Computed values

BaTaCoO$_{6}$ (P312, #149), uud state by DFT-PBEsol -> maximum local spin moment 1.226 Bohr magnetons, total energy relative to the calculation initialised with parallel magnetic moments 64.34 meV per Co atom, average DOS within approximately ±0.4 eV of the Fermi level 0.472 states/eV per atom, spin polarization ratio near the Fermi energy -25.12 %
TaWV$_{2}$S$_{8}$ (Pmm2, #25), in the ferromagnetic phase by HSE06+D3(BJ) -> maximum local spin moment 1.504 Bohr magnetons
TlRuCrO$_{6}$ (P$\bar{3}$1c, #163) by hybrid DFT (HSE06) (remark: doubtful) -> maximum local spin moment 2.077 Bohr magnetons
MnNF (Pmn2$_{1}$, #31), under an applied pressure of 4 GPa by DFT (r2SCAN) -> maximum local spin moment 2.504 Bohr magnetons
Mn$_{4}$Se$_{3}$S (P$\bar{4}$3m, #215) by GAM (remark: not the ground state) -> maximum local spin moment 4.518 Bohr magnetons
CuPbMg$_{2}$O$_{4}$ (Pmm2, #25), lattice fixed to that of CdPbMg$_{2}$O$_{4}$ by hybrid DFT (HSE06) -> maximum local spin moment 0.702 Bohr magnetons
ErAsO4 (I41/a), on the lattice of GdAsO4 by hybrid DFT (HSE06) -> maximum local spin moment 2.960 Bohr magnetons
MgMnSe$_{2}$ (P$\bar{4}$m2, #115) by LDA (VWN) -> maximum local spin moment 4.196 Bohr magnetons
Mg2MnAs2O8 (P-1) by PBEsol+SOC -> maximum local spin moment 4.437 Bohr magnetons, maximum absolute m$_{orb}$ over all atomic sites 0.001 Bohr magnetons
C$_{5}$H$_{13}$Cl$_{3}$N$_{2}$Mn (P2$_{1}$, #4) by HSE06+D3 -> maximum local spin moment 4.511 Bohr magnetons
HgFeC4N4S4 (I-4) by hybrid DFT (HSE06) -> maximum local spin moment 3.604 Bohr magnetons
CdMoF$_{6}$ (R$\bar{3}$, #148), (0001) biaxial strain, ε$_{∥}$ = +1.6%, ε$_{⊥}$ = 0 by DFT-PBEsol -> maximum local spin moment 1.226 Bohr magnetons